1. C5H7N3O4 (space group P-1, #2): r²SCAN+rVV10 minimum H–O interatomic distance 1.02 Å, minimum H–N interatomic distance 1.04 Å, minimum C–H interatomic distance 1.08 Å, minimum C–O interatomic distance 1.23 Å, minimum O–N interatomic distance 1.23 Å, minimum C–N interatomic distance 1.32 Å
2. CaFe2O4 (space group Pnma): r²SCAN+U single-crystal elastic constant C44 96.5 GPa, single-crystal elastic constant C55 91.4 GPa, single-crystal elastic constant C66 85.6 GPa
3. LaMnSi2 (space group Pnma, #62): r2SCAN average Bader charge of La 1.42 e, average Bader charge of Mn 0.41 e, average Bader charge of Si -0.92 e
4. AuAlTe2 (space group P42/m, #84): r²SCAN+rVV10 shifted to the HSE06 gap RI at 589 nm (polarization ⊥ c) 2.86, n_c(589 nm) 2.81